At the r²SCAN+rVV10 level, Cs₄Pd intermetallic (#187) shows a volume of 73 Å³/atom. At the r²SCAN level, Ba₈Be₂₄O₃₁ (barium beryllium oxide) (#174) shows a volume of 11 Å³/atom.